A (11-20) slab of MgSiN$_2$ in P3m1, trigonal (film thickness 6.2 Å) was studied in PBEsol, where its electron affinity equals 3.12 eV.
Within PBEsol, a film with its surfaces parallel to the (100) planes of In (thickness ≈ 8 Å) is found to have a work function of 3.94 eV.
Within PBE0@PBE, a (110) slab of ordered In$_{0.5}$Al$_{0.5}$N in I-42d, tetragonal (film thickness 6.6 Å) is found to have an electron affinity of 3.72 eV.
Mg8S3O5 in C2 was studied in r2SCAN (remark: doubtful: it includes the strain energy of another functional's geometry), where its energy of mixing from MgO and MgS in the P42/mnm structure equals 155.4 meV/atom.
Within vdW-DF2, a (10-10) slab of PdNi in R-3m, rhombohedral (film thickness 4.6 Å) is found to have a work function of 5.07 eV.
Within LDA, a neutral N vacancy (site 3 of 4) in Ge$_2$SiN$_4$ in R3m, rhombohedral (28-atom supercell, elemental reference states) (remark: doubtful: it includes the strain energy of another functional's geometry) is found to have a formation energy of 3.13 eV.
Within PBEsol, the (100) surface of In2GaAs3 in Imm2 (6.3 Å film) is found to have an electron affinity of 4.64 eV.
A (001) slab of W$_2$Ag in Fmmm, orthorhombic (film thickness 6.9 Å) was studied in PBEsol, where its computed band gap equals 0.00 eV.
Within PBEsol, L12 MnNi$_3$ in Pm-3m, cubic is found to have a density of states within about 0.4 eV of the Fermi level of 1.031 states/eV per atom, a spin polarisation near the Fermi level of 11.76 % and a largest spin moment on one atom of 3.004 μB. In the lab, MnNi3 (Pm-3m) shows an ordered moment of 3.18 μB (powder, for Mn, ordered, W = 0.905, neutron diffraction).
In3P2Sb in Imm2 was studied in r2SCAN, where its volume equals 28.6 Å³/atom.
A (11-20) slab of ordered W$_{0.5}$Mo$_{0.5}$C in P-6m2, hexagonal (film thickness 8.7 Å) was studied in r2SCAN, where its density of states within about 0.2 eV of the Fermi level equals 0.402 states/eV per atom.
B$_3$P$_2$N in Cmc2$_1$, orthorhombic was studied in LDA (remark: doubtful: it includes the strain energy of another functional's geometry), where its energy of mixing from BN and BP in the P63mc structure equals 272.6 meV/atom.
Within PBE, ordered Hf$_{0.75}$Zr$_{0.25}$C in R-3m, rhombohedral is found to have a density of states within about 0.4 eV of the Fermi level of 0.153 states/eV per atom.
In substituting for W (next to 6 Se) in W2Mo2S3Se5 in P3m1 (1 in 6) was studied in PET-OMat-S+D3(BJ) (machine-learned potential), where its substitution energy equals 3.92 eV.
A (010) slab of WSiGe in Pmmn, orthorhombic (film thickness 8.1 Å) was studied in PBE, where its density of states within about 0.2 eV of the Fermi level equals 0.706 states/eV per atom.
A (11-20) slab of TiAl in P-6m2, hexagonal (film thickness 8.5 Å) was studied in PBEsol, where its mean distance to the nearest neighbour equals 2.709 Å, its distance between the film's outermost nuclei equals 6.985 Å and its shortest distance between two atoms equals 2.676 Å.
A (11-20) slab of FeMo$_2$ in P-3m1, trigonal (film thickness 10.9 Å) was studied in PBEsol, where its mean distance to the nearest neighbour equals 2.575 Å, its distance between the film's outermost nuclei equals 8.606 Å and its shortest distance between two atoms equals 2.575 Å.
Within SevenNet-l3i5 (machine-learned potential), Li replacing Mg in ordered Mg$_{0.5}$Zn$_{0.5}$GeO$_3$ in R3, rhombohedral (1 in every 4 substituted) is found to have a substitution energy of 2.72 eV.
Within SevenNet-l3i5 (machine-learned potential), a (11-20) slab of w-BN (film thickness 7.6 Å) is found to have a surface energy of 2.00 J/m2.
Within PBEsol, the (010) surface of TiTaAl4 in Amm2 (7.8 Å film) is found to have a mean distance to the nearest neighbour of 2.731 Å, a distance between the film's outermost nuclei of 6.176 Å and a shortest distance between two atoms of 2.672 Å.
A neutral O vacancy (site 2 of 2) in Mg$_2$AlNbO$_6$ in R3, rhombohedral (40-atom supercell, elemental reference states) was studied in PBEsol (remark: doubtful: it includes the strain energy of another functional's geometry), where its formation energy equals 6.49 eV.
ordered SnS$_{1.75}$Se$_{0.25}$ in Cm, monoclinic was studied in PBE+D3, where its volume equals 23.8 Å³/atom.
Within PBEsol, a (001) slab of CoPdGe$_2$ in P2$_1$, monoclinic (film thickness 4.9 Å) is found to have a mean distance to the nearest neighbour of 2.393 Å, a distance between the film's outermost nuclei of 2.967 Å and a shortest distance between two atoms of 2.388 Å.
Within PBE, a (110) slab of RuIr in P4/mmm, tetragonal (film thickness 5.7 Å) is found to have a work function of 5.24 eV.
Within PBE, a neutral Ge vacancy (site 5 of 7) in ordered Si$_{0.125}$Ge$_{0.875}$ in Cm, monoclinic (32-atom supercell, Ge-rich conditions) is found to have a formation energy of 2.16 eV.
A (100) slab of YCu$_2$Ge$_2$ in I4/mmm, tetragonal (film thickness 4.0 Å) was studied in PBEsol, where its computed band gap equals 0.00 eV.
Within LDA, a neutral Ge vacancy (next to 1 C) in Ge$_3$C in P3m1, trigonal (36-atom supercell, Ge-rich conditions) is found to have a formation energy of -0.64 eV.
Within HSEsol, NaC in Immm, orthorhombic is found to have a computed band gap of 4.69 eV.
A neutral Al-on-In antisite in ScInAlN$_3$ in P3m1, trigonal (24-atom supercell, elemental reference states) was studied in revPBE (remark: doubtful: it includes the strain energy of another functional's geometry), where its formation energy equals -2.52 eV.
Within MS2, a (11-20) slab of ordered Cd$_{0.5}$Hg$_{0.5}$S$_{0.5}$Se$_{0.5}$ in R3m, rhombohedral (film thickness 8.5 Å) is found to have an ionization potential of 5.78 eV.
Within PBEsol, the (010) surface of HfZrO4 in P21/m (3.6 Å film) is found to have a surface energy of 1.00 J/m2.
Within PBEsol, a (110) slab of cubic ZnTe (film thickness 6.6 Å) is found to have an electron affinity of 3.56 eV. When ZnTe (F-43m) is measured, the electron affinity is 3.5 eV (300 K).